In the lab, undoped YCuOSe (P4/nmm) shows an optical gap of 2.58 eV (polycrystal, bulk sample). With r²SCAN, we obtain for Zn substituting for Cu in YCuOSe in P4/nmm (1 in 8) a calculated max. energy gap near E_F of 1.383 eV and a calculated E_gap (HOMO-LUMO) of 0.000 eV.
With optB88-vdW, we obtain for a neutral Ta vacancy (next to 8 Ta) in Ta10Nb3 in P-1 (26-atom cell) an average DOS within approximately ±0.4 eV of the Fermi level of 1.264 states/eV per atom.
Calculations on the point defect Ta_{Co} in Heusler AlCo2Ti (site fraction 1/16) with v2-sregTM yield an average DOS within approximately ±0.4 eV of the Fermi level of 0.470 states/eV per atom, a spin polarization around the Fermi energy of 40.87 %, a net magnetic moment of the simulation cell (spin only) of 9.936 μB and a largest local spin magnetic moment μ_spin of 0.935 μB.
Calculations on the neutral point defect H_{i} in double perovskite UMgBa2O6 (pure-element reservoirs, 40-atom supercell) with r²SCAN (remark: doubtful: it includes the strain energy of another functional's geometry) yield an energy of formation of 0.57 eV.
Calculations on the (010) facet of BiSnSe3 in P2_1/m, #11 (8.1 Å thick film) with DFT-LDA (remark: doubtful: it includes the strain energy of another functional's geometry) yield a surface formation energy of 0.38 J/m2.
With r²SCAN, we obtain for PdPt2La3Mg3 in P-62m, #189 a V/N of 23.7 Å³/atom.
Calculations on the neutral point defect Na_{Y} (site 2 of 2) in sodium yttrium oxide (NaYO2) in C2/c, #15 (pure-element reservoirs, 32-atom supercell) with PET-OMat-S (machine-learned potential) yield an energy of formation of 8.43 eV.
Calculations on the (001) facet of IrSrSi in P2_13, #198 (9.7 Å thick film) with HSEsol (remark: doubtful: it includes the strain energy of another functional's geometry) yield a surface formation energy of 1.00 J/m2.
Calculations on the neutral point defect v_{Pd} in InPdSr in P-6m2, #187 (pure-element reservoirs, 36-atom supercell) with MACE-MPA-0 (machine-learned potential) yield an energy of formation of 1.43 eV.
With DFT-LDA, we obtain for Mg substituting for Pd in PdSe2 in Pa-3 (1 in 8) an average DOS within approximately ±0.4 eV of the Fermi level of 0.537 states/eV per atom.
With r2SCAN+SOC, we obtain for the point defect Ti_{Np} in Th3P4-type Np3As4 in I-43d, #220 (8.33% Ti doping) an average DOS within approximately ±0.4 eV of the Fermi level of 0.755 states/eV per atom, a net magnetic moment of the simulation cell (spin only) of 32.06 μB, a largest local spin magnetic moment μ_spin of 3.151 μB and a magnitude of the largest atomic orbital magnetic moment of 1.688 μB.
With rVV10, we obtain for Al2S2Se in C2/m a B_0 of 32 GPa.
Calculations on the (110) facet of YSO in Cmce, #64 (5.1 Å thick film) with GGA-PBEsol yield an ionization energy of 4.73 eV.
With DFT-LDA, we obtain for PtNiZn3 in C2/c (remark: doubtful: it includes the strain energy of another functional's geometry) a heat of formation of -0.35 eV per atom.
With r2SCAN+rVV10, we obtain for ZnCaO2 in Pmmn, #59 (remark: doubtful) a harmonic mean of the directional hole effective masses of 0.877 mₑ.
Calculations on the (001) facet of Cu2NiLa in P-1, #2 (18.0 Å thick film) with GGA-PBEsol yield a surface formation energy of 1.33 J/m2.
Calculations on the (11-20) facet of SnInSb in P3m1, #156 (10.7 Å thick film) with HISS+SOC yield an E_vac − E_F of 4.23 eV.
Calculations on Ti substituting for Nb in NbNiB in P-62m (1 in 9) with SevenNet-0 (machine-learned potential) yield a ΔE_sub of -0.59 eV.
With GGA-PBEsol, we obtain for the neutral point defect v_{Y} in CuAuPdY3Mg3 in P3, #143 (pure-element reservoirs, 27-atom supercell) an energy of formation of 2.66 eV.
With PET-OMat-S (machine-learned potential), we obtain for Y substituting for Hf in HfCuGe2 in P4/nmm (1 in 8) a ΔE_sub of -0.29 eV.
With HSE, we obtain for the (100) surface of YAu2Ga2 in I4/mmm (7.9 Å film) an E_vac − E_F of 4.16 eV.
With rev-vdW-DF2, we obtain for the point defect Si_{C} in α-tantalum hemicarbide in P-3m1, #164 (site fraction 1/9) an average DOS within approximately ±0.4 eV of the Fermi level of 0.336 states/eV per atom.
Calculations on the point defect Se_{P} (site 1 of 2) in Al4P2AsSb in I-4, #82 (site fraction 1/8) with HSE yield a calculated max. energy gap near E_F of 1.615 eV and a calculated E_gap (HOMO-LUMO) of 0.000 eV.
Calculations on the (100) facet of GaMnNi2 in I4/mmm, #139 (7.5 Å thick film) with DFT-LDA (remark: doubtful: it includes the strain energy of another functional's geometry) yield a surface formation energy of 2.33 J/m2.